First-principles data

Formula, Space group, System, Functional, Remark, Result
"HfO2:C (Pca2₁, C on 6.25% of cation sites)", -, "mechanically free, single Hf30C2O64 SQS, monodomain, long axis as 1, polarization as 3, sign of P taken from the fluorite reference", DFT-r2SCAN, not checked against measurements, piezoelectric constant e33 -0.66 C/m²; piezoelectric constant e31 -1.56 C/m²; piezoelectric constant e32 -1.16 C/m²; piezoelectric constant e15 -0.27 C/m²; piezoelectric constant e24 0.47 C/m²
molybdenum phosphide, P-6m2, "freestanding (10-10) thin film (t = 0.84 nm), P-terminated upper face, dissimilar lower face, 6 atomic layers", RPBE on rescaled r2SCAN geometries, not checked against measurements, excess energy over the bulk crystal (0 K) 0.425 eV/atom; excess energy per nominal surface area (0 K) 1.96 J/m²
Ti–N bond cleavage in Ti(OH)3-NH2 (a cluster model of an oxidized titanium nitride surface) by H3PO4 in aqueous solution, -, "3 additional explicit water molecules, 1 M etchant, pathway in which the metal first binds the incoming group", PBE0-D3(BJ)/SMD//B3LYP-D4, "this method missed its lab check; the change with temperature is unreliable; the metal has fewer neighbors than in many solids, so may react far more easily than its film; the metal may hold too few waters; ωB97M-V's barriers on metals are below measured ones", "log10 of the Eyring rate per bond in s⁻¹ (80 °C, 1 mol/L of etchant) 6.7; log10 of the Eyring rate per bond in s⁻¹ (160 °C, 1 mol/L of etchant) 8.1"
Cp adsorbed on Mo(110), -, -, rev-vdW-DF2, this method missed its lab check, formation energy (against CH4(g) and H2(g)) 3.50 eV